compound, case, theory, remark, favored charge state with the Fermi energy at the 4H-SiC VBM [e], lowest-formation-energy charge state at the 4H-SiC conduction band minimum [e]
interstitial H near the interface of nitrided SiO2 on 4H-SiC(11-20), "6.8 Å into the 4H-SiC from interface 2, bonded to 1 C at charge +1, bonded to 4 Si at charge -1", HSE06, one site in one model; shallow levels aren't counted, 1, -1